First-principles data

α-cristobalite SiO$_{2}$(101) slab with 4.9 single Si–OH groups per square nanometer of surface, reaction Ge-O-H* + ZrCl4 → Ge-O-ZrCl3* + HCl (next cycle's ligand exchange; following O-H* + GeCl4 → O-GeCl3* + HCl and then O-GeCl3* + H2O → O-GeCl2(OH)* + HCl and then O-GeCl2(OH)* + H2O → O-GeCl(OH)2* + HCl and then O-GeCl(OH)2* + H2O → O-Ge(OH)3* + HCl; the grafted Ge is bonded to one O of the surface), 1.63 nm² supercell by rev-vdW-DF2//r2SCAN+rVV10 (remark: r2SCAN+rVV10 missed its lab check on barriers; a lower path may exist) → reaction barrier with respect to the adsorbed initial state 0.94 eV, ΔE$_{TS}$ (vs. separated reactants) -0.42 eV, activation barrier for the reverse reaction, starting from the adsorbed products 0.23 eV, largest energy rise from any state to any later state along the reaction coordinate, including product desorption 1.16 eV